Calculated properties

SiOCH, modeled as methylated amorphous SiO2 with 2.8 Si-CH3 and 1.4 OH per nm², tricarbonyl(trimethylenemethane)ruthenium adsorbed on a full inhibitor layer of (dimethylamino)trimethylsilane (bound by SiMe3(NMe2) + H* → SiC3H9* + C2H7N; 0.7 per nm²), 1.45 nm² cell / transition-state theory on optB88-vdW//r²SCAN+rVV10 (remark: not checked against measurements; one patch of a glass that a learned potential made; the slab may have a lower form; with estimated vibrations) / log10 of the rate constant of molecular desorption in s⁻¹ (150 °C): 10.1 / log10 of the rate constant of molecular desorption in s⁻¹ (250 °C): 11.5 / log10 of the rate constant of molecular desorption in s⁻¹ (350 °C): 12.5
β-silicon nitride (space group P6_3/m), interstitial Mn diffusion, path: the lowest for long-range travel along one line, charge 0 / r²SCAN (remark: the supercell may bias an open shell's anisotropy; a doubtful electronic state; not checked against measurements) / migration barrier at a hydrostatic volume change of -1.5%: 0.348 eV / migration barrier at a hydrostatic volume change of +1.5%: 0.315 eV / migration barrier at -2% biaxial strain in the (001) plane: 0.450 eV / migration barrier at +2% biaxial strain in the (001) plane: 0.210 eV / migration barrier at -1% strain under uniaxial stress along [100] in the most favourable orientation: 0.332 eV / migration barrier at +1% strain under uniaxial stress along [100] in the most favourable orientation: 0.283 eV
IrAl (space group Pm-3m), free-standing 1.05 nm thick (100) film, 7 atomic layers, both faces Al-terminated / r²SCAN (remark: magnetic here, unlike the bulk, perhaps spuriously) / density of states at the Fermi level: 0.244 states/(eV atom)
bare Si0.5Ge0.5(100), with buckled dimers (p(2×2)) versus amorphous SiO2 with 4.1 OH per nm², initial uptake of BCl3 with no inhibitor, precursor at 10 Pa / transition-state theory on optB88-vdW//r²SCAN+rVV10 (no better than guessing on published processes) (remark: r2SCAN+rVV10 missed its lab check on sticking probabilities; first steps on ideal surfaces, not a film's selectivity; one patch of a glass that a learned potential made; the limits are for a further step that takes 1 s or no time; the slab has a lower form; this approach missed its lab check on selectivity; uptake on bare SiGe may be too high) / lower limit of log10 of the uptake rate on bare SiGe over that on SiO2 (400 °C): -2.9 / lower limit of log10 of the uptake rate on bare SiGe over that on SiO2 (500 °C): -4.0 / lower limit of log10 of the uptake rate on bare SiGe over that on SiO2 (600 °C): -4.9 / upper limit of log10 of the uptake rate on bare SiGe over that on SiO2 (400 °C): 0.8 / upper limit of log10 of the uptake rate on bare SiGe over that on SiO2 (500 °C): 1.2 / upper limit of log10 of the uptake rate on bare SiGe over that on SiO2 (600 °C): 1.5
the gas-phase reaction Mo2Br8 → 2 MoBr4 / PBE0-D3(BJ) (remark: not checked against measurements; a ground state's spin is unsure) / dissociation enthalpy at 298 K: 47.5 kJ/mol / reaction entropy at 298 K and 1 bar: 167 J/(mol K)
amorphous InGaZnO_x (In/Ga/Zn molar ratio 2/1/2), O atom (bonded to 1 In and 2 Zn; 3.06 Å from the defect) at interstitial H (charge -1; as H on metal; nearest metals In at 1.8 Å, Zn at 1.8 Å, In at 3.0 Å, Zn at 3.1 Å and Zn at 3.2 Å) / HSE06 on r²SCAN geometries (remark: such values missed their lab check; a learned potential made the glass; usually not the lowest form at this charge) / quadrupole coupling C_Q of ¹⁷O: 4.67 MHz
amorphous InGaZnO_x (In/Ga/Zn molar ratio 2/1/1), O atom (bonded to 1 In, 2 Ga and 1 Zn; 3.59 Å from the defect) at interstitial H (charge -1; as H on metal; nearest metals Zn at 1.6 Å, Zn at 1.7 Å, In at 2.6 Å, Ga at 2.9 Å and Zn at 3.2 Å) / r²SCAN (remark: such values missed their lab check; a learned potential made the glass; usually not the lowest form at this charge; includes a lasting rearrangement of the glass) / quadrupole coupling C_Q of ¹⁷O: -3.14 MHz / field-gradient asymmetry η: 0.59
aqueous-phase scission of the Si-O linkage by HF with H3O⁺ in the Si(CH3)3-OH cluster representing a low-κ organosilicate dielectric, 3 further explicit waters, etchant at 1 mol/L, its parts already together, direct path with no adduct / ωB97M-V/SMD//B3LYP-D4 (remark: this method missed its lab check) / electronic energy of the reactant complex relative to the separated reactants: -44.3 kJ/mol / electronic energy of the transition state relative to the separated reactants (Si-F forms, Si-O breaks and 3 H transfers): -6.0 kJ/mol / electronic energy of the product complex relative to the separated reactants: -70.8 kJ/mol
ZB indium phosphide, (Vac(In)–Vac(P)) defect complex, in its lowest form at each charge / r²SCAN / lowest principal value of the elastic dipole (positive if it expands the crystal) (charge -2, Fermi level at the valence band top): -18.4 eV / middle principal value of the elastic dipole (positive if it expands the crystal) (charge -2, Fermi level at the valence band top): -11.5 eV / highest principal value of the elastic dipole (positive if it expands the crystal) (charge -2, Fermi level at the valence band top): -10.7 eV
Mo–H bond cleavage in adsorbed MoH, leaving Mo* and H*, on Mo5Si3(110) with Si termination / optB88-vdW//rev-vdW-DF2 (remark: the same calculation in rev-vdW-DF2 missed its lab check; the saddle has no imaginary mode on a rigid slab; DFT didn't follow the whole path; the top lies below the separated reactants or products) / activation barrier from the adsorbed reactant: 0.02 eV
monoclinic hafnium oxide, S(O), on the O site with 3 Hf neighbours at a mean 2.08 Å, net spin 1 μB at charge +3 and 0 μB at charge +2 / HISS (remark: it has rearranged away from the named sites; one charge is never the lowest (negative U); such values missed their lab check) / emission width at 0 K (electron capture at charge +3): 0.44 eV
H-covered Ge(001)-2×1, reaction BH3(g) + H* → BH2* + H2(g) (exchange with a surface group; the two bonds swap partners) at a surface Ge atom, 2.56 nm² cell / rev-vdW-DF2//r²SCAN+rVV10 (remark: not checked against measurements) / reaction energy (from the separated reactants to the separated products): -0.24 eV
a-InGaZnO4, Ga atom (bonded to 4 O; 3.27 Å from the defect) at an O vacancy holding one H (charge +1; as H on metal; the missing O was bonded to 3 In and 1 Zn; nearest metals Zn at 1.8 Å, In at 2.2 Å, In at 2.3 Å, In at 2.5 Å and Zn at 3.0 Å) / HSE06 on r²SCAN geometries (remark: such values missed their lab check; a learned potential made the glass) / quadrupole coupling C_Q of ⁷¹Ga: -20.5 MHz
hydroxylated α-Al2O3(0001), with 15.3 bridging OH per nm², Si atom (bonded to 2 H and 2 Cl, and to O of the surface) of intact adsorbed SiH2Cl2, coverage 0.73 per nm² / r²SCAN ΔSCF on r²SCAN+rVV10 geometries (remark: its lab check passed, but had no case like this; a bond of the surface opens) / core-level Si 2p3/2 binding energy (from the vacuum level of the adsorbate-free surface, calibrated to one measured line): 106.35 eV
5-layer stack of WS2 in AbA CaC BcB CbC BcB stacking, sites lettered from the bottom, anions in capitals / LDA (remark: not checked against measurements) / mean electrostatic potential at layer 2's atoms minus layer 1's (from the bottom): 91.1 mV / mean electrostatic potential at layer 3's atoms minus layer 2's (from the bottom): 77.9 mV / mean electrostatic potential at layer 4's atoms minus layer 3's (from the bottom): -0.4 mV / mean electrostatic potential at layer 5's atoms minus layer 4's (from the bottom): -11.8 mV
gas-phase dissociative ionization e⁻ + TeH(SMe) → TeH + SMe⁺ + 2 e⁻ / PBE0-D3(BJ)//ωB97X-D3(BJ) (remark: not checked against measurements) / thermochemical threshold energy at 0 K: 11.20 eV
Co(0001) with 1.2 Cl/nm² on the terrace, etch step *Co + *Cl → CoCl(g) (the Co is an adatom, and takes Cl from the terrace), 0.84 nm² cell / r²SCAN+rVV10 (remark: not checked against measurements; the open-shell product is less sure) / reaction energy (to the separated products): 3.92 eV / desorption energy of the gaseous product: 3.77 eV
porous OSG low-k dielectric (SiCOH) with Si:CH3 = 3:2 (represented by Si27C18O45H54), one CH4 molecule, at one cell's bottleneck, centred 2.66 Å from the nearest atom of the undisturbed glass, closest contact H to H 2.25 Å / rev-vdW-DF2 on r²SCAN+rVV10 geometries (remark: not checked against measurements; the glass is a bond-switching model; one of the path's saddles is unconfirmed, so the barrier may be too low) / barrier to permeation (highest point of the easiest path through the glass, relative to the free gas): -0.15 eV / barrier to diffusion (highest point of the easiest path through the glass, relative to the lowest site): 0.11 eV
Mo(110) with 3.6 Br/nm² on the terrace, etch step *MoBr3 + *Br → MoBr4(g) (the Mo is an adatom, and takes Br from the terrace), 1.12 nm² cell / transition-state theory on r²SCAN+rVV10 (remark: not checked against measurements; the products lie above the transition state) / log10 of the rate constant of crossing the barrier in s⁻¹ (from an intermediate, 25 °C): 6.8 / log10 of the rate constant of crossing the barrier in s⁻¹ (from an intermediate, 250 °C): 9.1 / log10 of the rate constant of crossing the barrier in s⁻¹ (from an intermediate, 600 °C): 10.3
amorphous In2O3, O atom (bonded to 4 In at 2.14 to 2.24 Å), defect-free, quenched sample 1 / LAK on r²SCAN geometries (remark: such values missed their lab check; a learned potential made the glass) / quadrupole coupling C_Q of ¹⁷O: -1.60 MHz
Cl-transfer step from adsorbed SiCl2CH3 to the Ru(0001) surface, SiCl2CH3* → SiClCH3* + Cl* / harmonic transition-state theory on r²SCAN+rVV10//rev-vdW-DF2 (remark: the same calculation in rev-vdW-DF2 missed its lab check on barriers) / log10 of the forward rate constant in s⁻¹ (200 °C): 11.6 / log10 of the forward rate constant in s⁻¹ (300 °C): 11.7 / log10 of the forward rate constant in s⁻¹ (400 °C): 11.9 / log10 of the backward rate constant in s⁻¹ (300 °C, per site at unit coverages): 4.0
titanium disilicide (space group Cmcm), Ge(Si), the 4c Si site whose nearest neighbor is Si at 2.51 Å / r²SCAN / relaxation volume (216-site supercell): 2.8 Å³ / distance from the defect atom to the nearest Si atom: 2.55 Å / Bader charge of the Ge defect atom: -0.58 e
anatase titanium dioxide (space group I4_1/amd), Cr(i) / HSE06 (remark: a lower state may be missing; less sure for a partly filled d or f shell; the host's gap is unsure; this method missed its lab check) / transition level above valence band (+5/+4): 0.96 eV / transition level below conduction band (+5/+4): 2.72 eV / transition level above valence band (+4/+3): 2.37 eV / transition level below conduction band (+4/+3): 1.31 eV / transition level above valence band (+3/+2): 3.30 eV / transition level below conduction band (+3/+2): 0.38 eV
O vacancy holding one H in amorphous In-Zn oxide (In:Zn = 1:2), charge +1, with H bonded to Zn at 1.67 Å, Zn at 1.83 Å, and 2.87 Å from the nearest O / r²SCAN (remark: a learned potential made the glass; this method's wavenumbers just missed their lab check) / highest harmonic wavenumber of H: 1372 cm-1 / Bader charge of H: -0.44 e